When Mg2RuGe2 (C2/m) is calculated with DFT-r2SCAN, the mean interband ε″ (800–2500 nm) is 30.